formula	space group	case	functional	remark	result
HfW4NbC6	No. 156	-	PET-MAD-S 1.6 (machine-learned potential)	without LO-TO splitting	highest-frequency Γ mode without LO–TO splitting 677 cm^-1
BAl5N5P	No. 156	-	HSE03	-	calculated E_gap 2.15 eV
Cu3ZnO4	No. 25	-	PBEsol	-	D(E) averaged from about 0.2 eV below to about 0.2 eV above E_F 0.527 states/eV per atom
PtNiGeSi	Pmn21	+2.25% biaxial strain in the (100) plane	PBE	doubtful: it includes the strain energy of another functional's geometry	elastic strain energy -1.041 meV atom⁻¹
Hf3GeO8	P-42m	on the lattice of Hf3ZrO8	PBE	-	calculated E_gap 3.92 eV
MnZnSeTe	No. 156	-	PET-OMat-S (machine-learned potential)	not the ground state	C11 67.44 GPa; C12 44.67 GPa; C13 39.08 GPa; C33 83.74 GPa; C44 -2.10 GPa
Li2GeTeO6	No. 146	-	GLLB-SC	-	electron band mass 0.55 m_e
HfTi2TaO8	No. 47	on the lattice of HfTi2VO8	PBE	doubtful	D(E) averaged from about 0.4 eV below to about 0.4 eV above E_F 0.316 states/eV per atom
Cs6OBr4	No. 167	-	PBE	-	unit cell dimension a 14.04 angstrom; length of lattice vector c 17.65 angstrom; crystal density 3.748 g/cm3; average nearest-neighbor distance 3.206 angstrom
CdYPd	No. 189	-	LDA (VWN)	-	D(E) averaged from about 0.2 eV below to about 0.2 eV above E_F 0.735 states/eV per atom
orthorhombic NiGe	No. 62	-0.8% uniaxial strain along [100]	PW91	-	calculated E_gap 0.00 eV
RbInZr2O6	No. 121	at 2 GPa	PBE	-	frequency of the lowest Γ-point optical mode (negative values denote imaginary frequencies) -142.8 cm^-1